DFT results

| crystal | space group | case | theory | remark | result |
|---|---|---|---|---|---|
| VSeS | P-6m2 | neutral S vacancy (site 1 of 2), 36-atom cell | r²SCAN+rVV10 | - | density of states N(E) averaged over approximately EF ± 0.4 eV 0.275 states/eV per atom; spin polarisation near the Fermi level -6.78 %; net spin magnetic moment per cell 13.31 μ_B; largest local magnetic moment (spin contribution) 1.447 μ_B |
| LiCo2 | P63/mmc | Ni substituting for Co (site 1 of 2), 12.5% Ni | DFT (PBEsol) | - | density of states N(E) averaged over approximately EF ± 0.4 eV 1.011 states/eV per atom; spin polarisation near the Fermi level -54.97 %; net spin magnetic moment per cell 10.7 μ_B; largest local magnetic moment (spin contribution) 1.666 μ_B |
| intermetallic TiNbRu4Al2 | R-3m | substitutional Sn impurity at the Al site, 1 in 8 | DFT (LDA) | doubtful | density of states N(E) averaged over approximately EF ± 0.4 eV 0.382 states/eV per atom |
| intermetallic Ag6AlSn | Pmm2 | neutral Sn vacancy, 32-atom cell | DFT (r2SCAN) | - | density of states N(E) averaged over approximately EF ± 0.4 eV 0.307 states/eV per atom |